First-principles data

Q: What does DFT-r2SCAN give for a (102)-oriented NdGaN2 surface (I-42d, No. 122)?
A: The E_surf is 1.3 J/m^2.

Task: estimate the DFT-r2SCAN result for a (10-14)-oriented MgTaN2 surface (R-3m, No. 166).
Answer: E_surf 1.1 J/m^2